DFT results

crystal & symmetry & system & method & density of states within about 0.4 eV of the Fermi energy [states/eV per atom] \\
\hline
Hf$_{4}$TaSe$_{10}$ & P$\bar{1}$ & point defect $\mathrm{La_{Hf}}$ (site 1 of 2), 1 out of 8 & r²SCAN+D3(BJ) & 0.218 \\